{"compound": "AlCuW", "space_group": "P3_112", "system": "(0001) surface plane, 10.6 Å thick layer", "method": "PBEsol", "density of states N(E) averaged over approximately E_F ± 0.2 eV [states/eV per atom]": 0.703}
{"compound": "InGaAsSb", "space_group": "P4mm", "system": "(110) surface, 16.1 Å film", "method": "r2SCAN+SOC", "density of states N(E) averaged over approximately E_F ± 0.2 eV [states/eV per atom]": 0.279}
{"compound": "ordered Hf0.5Zr0.5NbSn", "space_group": "I4mm", "method": "SOGGA", "density of states N(E) averaged over approximately E_F ± 0.2 eV [states/eV per atom]": 0.553}
{"compound": "rock-salt yttrium monoselenide", "space_group": "Fm-3m", "system": "(001) surface plane, 8.5 Å thick layer", "method": "r²SCAN", "density of states N(E) averaged over approximately E_F ± 0.2 eV [states/eV per atom]": 0.379}
{"compound": "PbLa", "space_group": "I4_1/amd", "system": "(001) surface plane, 11.0 Å thick layer", "method": "LDA", "density of states N(E) averaged over approximately E_F ± 0.2 eV [states/eV per atom]": 0.917}
{"compound": "Pd2LaCaAs2", "space_group": "P-3m1", "system": "(11-20) surface plane, 6.4 Å thick layer", "method": "PBEsol", "density of states N(E) averaged over approximately E_F ± 0.2 eV [states/eV per atom]": 0.818}
{"compound": "AuCoBaP", "space_group": "P4/nmm", "method": "HSE06", "density of states N(E) averaged over approximately E_F ± 0.2 eV [states/eV per atom]": 0.348, "electron spin polarization in an energy window around E_F [%]": 21.18, "maximum local spin moment [Bohr magnetons]": 0.830}
{"compound": "Cu2BaP2", "space_group": "P4/nmm", "system": "(100) surface plane, 6.3 Å thick layer", "method": "r²SCAN", "density of states N(E) averaged over approximately E_F ± 0.2 eV [states/eV per atom]": 0.533}
{"compound": "antifluorite potassium hexabromoiridate(IV)", "system": "(111) surface plane, 17.6 Å thick layer", "method": "r2SCAN+SOC", "density of states N(E) averaged over approximately E_F ± 0.2 eV [states/eV per atom]": 0.529}
{"compound": "AuYMg2", "space_group": "Cmcm", "system": "(010) surface plane, 15.2 Å thick layer", "method": "PBEsol", "density of states N(E) averaged over approximately E_F ± 0.2 eV [states/eV per atom]": 0.630}
{"compound": "Ir2HfSc", "space_group": "P4/mmm", "system": "(110) surface plane, 8.8 Å thick layer", "method": "r²SCAN", "remark": "doubtful", "density of states N(E) averaged over approximately E_F ± 0.2 eV [states/eV per atom]": 0.589}
{"compound": "Sn4AuCo", "space_group": "P4/mmm", "system": "(101) surface plane, 14.8 Å thick layer", "method": "HSE06", "density of states N(E) averaged over approximately E_F ± 0.2 eV [states/eV per atom]": 0.405}
{"compound": "Mo4Ta5", "space_group": "I4/mmm", "system": "(100) surface plane, 14.5 Å thick layer", "method": "PBEsol", "density of states N(E) averaged over approximately E_F ± 0.2 eV [states/eV per atom]": 0.834}
{"compound": "manganese thiogallate", "space_group": "R3m", "system": "2D sheet, 2-layer-thick film", "method": "r²SCAN", "density of states N(E) averaged over approximately E_F ± 0.2 eV [states/eV per atom]": 0.207, "electron spin polarization in an energy window around E_F [%]": 24.98, "maximum local spin moment [Bohr magnetons]": 4.160}
{"compound": "AgPd", "space_group": "P-6m2", "system": "(11-20) surface plane, 4.2 Å thick layer", "method": "r²SCAN", "density of states N(E) averaged over approximately E_F ± 0.2 eV [states/eV per atom]": 0.767}
{"compound": "Hf6CN5", "space_group": "Cmmm", "system": "(010) surface plane, 6.8 Å thick layer", "method": "PBEsol", "remark": "doubtful", "density of states N(E) averaged over approximately E_F ± 0.2 eV [states/eV per atom]": 0.211}
{"compound": "NbRh", "space_group": "P2/m", "system": "(001) surface, 18.0 Å film", "method": "HSE06", "density of states N(E) averaged over approximately E_F ± 0.2 eV [states/eV per atom]": 0.748}
{"compound": "MoHfSi", "space_group": "P-62m", "system": "(10-10) surface plane, 6.1 Å thick layer", "method": "r2SCAN+SOC", "density of states N(E) averaged over approximately E_F ± 0.2 eV [states/eV per atom]": 0.878}
{"compound": "PtSr2Ba3", "system": "thin film exposing the (100) face, approximately 9 Å thick, indexed in the unit cell of the ordered structure", "method": "TM", "density of states N(E) averaged over approximately E_F ± 0.2 eV [states/eV per atom]": 1.011}
{"compound": "Al2Cu4Ag", "system": "thin film exposing the (100) face, roughly 8 angstroms thick, using the ordered phase's crystallographic axes, outermost silver atoms replaced by iridium", "method": "PBEsol", "density of states N(E) averaged over approximately E_F ± 0.2 eV [states/eV per atom]": 0.403}
{"compound": "AgNiMg2", "space_group": "P4/mmm", "system": "(110) surface plane, 6.5 Å thick layer", "method": "HSE06", "remark": "doubtful", "density of states N(E) averaged over approximately E_F ± 0.2 eV [states/eV per atom]": 0.356}
{"compound": "lithium ozonide", "space_group": "Imm2", "method": "optB88-vdW", "density of states N(E) averaged over approximately E_F ± 0.2 eV [states/eV per atom]": 0.195, "average Fermi velocity [10⁵ m/s]": 3.428}
{"compound": "SnIr2SrSb", "space_group": "P4/nmm", "method": "HSE12s", "density of states N(E) averaged over approximately E_F ± 0.2 eV [states/eV per atom]": 0.452}
{"compound": "Pd8MnV2", "space_group": "C2/m", "system": "(001) surface plane, 11.7 Å thick layer", "method": "LDA", "density of states N(E) averaged over approximately E_F ± 0.2 eV [states/eV per atom]": 1.161, "electron spin polarization in an energy window around E_F [%]": 36.05, "maximum local spin moment [Bohr magnetons]": 3.989}
{"compound": "Y2IrSi2", "space_group": "P4/mbm", "method": "HISS+SOC", "density of states N(E) averaged over approximately E_F ± 0.2 eV [states/eV per atom]": 0.393}
{"compound": "InNi2Y", "space_group": "R-3m", "method": "PBEsol", "density of states N(E) averaged over approximately E_F ± 0.2 eV [states/eV per atom]": 0.640, "average Fermi velocity [10⁵ m/s]": 4.584}
{"compound": "Au5Hf", "space_group": "Cmmm", "method": "r2SCAN+SOC", "density of states N(E) averaged over approximately E_F ± 0.2 eV [states/eV per atom]": 0.426}
{"compound": "GaTi2Ge3", "space_group": "Amm2", "method": "HSE06", "density of states N(E) averaged over approximately E_F ± 0.2 eV [states/eV per atom]": 0.253}
{"compound": "ordered Mg0.5Zn0.5Sc", "space_group": "P4mm", "system": "(110) surface plane, 8.9 Å thick layer", "method": "AM05", "density of states N(E) averaged over approximately E_F ± 0.2 eV [states/eV per atom]": 1.152}
{"compound": "CuAg5", "space_group": "P4/mmm", "method": "r²SCAN", "density of states N(E) averaged over approximately E_F ± 0.2 eV [states/eV per atom]": 0.260}
{"compound": "LaRu2B2", "system": "(010) film, about 9 Å thick, with Y for the outermost La", "method": "r²SCAN", "density of states N(E) averaged over approximately E_F ± 0.2 eV [states/eV per atom]": 0.556}
{"compound": "CuPdHf2", "space_group": "P4/mmm", "method": "r²SCAN", "density of states N(E) averaged over approximately E_F ± 0.2 eV [states/eV per atom]": 0.849, "average Fermi velocity [10⁵ m/s]": 3.444}